vdW-DF3-opt1 predicts that a (110)-oriented surface of ordered W0.5Mo0.5Ge2 (P4/mmm, no. 123) (4.7 Å thick) has a density of electronic states g(E) within roughly 0.2 eV on either side of the Fermi level of 0.728 states/eV per atom. hybrid DFT (HSE06) gives the (001) surface of Ca2SiO4 (C2/c) (14.9 Å film) an average nearest-neighbor distance of 1.824 angstrom, a slab thickness between the outermost nuclei of 13.90 angstrom and a minimum interatomic distance of 1.624 angstrom. TASK predicts that BaSiN2 (I-42d, no. 122) has an optical transition energy (median) of 8.849 eV. DFT (r2SCAN) gives BePbSb2 (I-42d) a D_calc of 6.488 g/cm³, an average nearest-neighbor distance of 2.580 angstrom, a cell parameter a of 6.159 angstrom, a c lattice constant of 12.41 angstrom and a mean Pb–neighbor distance (4 nearest neighbors) of 2.918 angstrom. HSEsol predicts that vanadium incorporated on the zirconium sublattice in HfZrO (P21/c, no. 14) (substitution level 1/8) has a density of electronic states g(E) within roughly 0.4 eV on either side of the Fermi level of 0.276 states/eV per atom. GW (G0W0 from r2SCAN) gives MgAs4 (P21/c, no. 14) an optical transition energy (median) of 4.345 eV. vdW-DF2 predicts that magnesium incorporated on the scandium sublattice (Mg_{Sc}) in ScPtGa (P-6m2, no. 187) (substitution level 1/12) has a density of electronic states g(E) within roughly 0.4 eV on either side of the Fermi level of 0.615 states/eV per atom. hybrid DFT (HSE06) predicts that a (001)-oriented surface of Zr2Sn (Pnma, no. 62) (18.2 Å thick) has a calculated bandgap of 0.00 eV.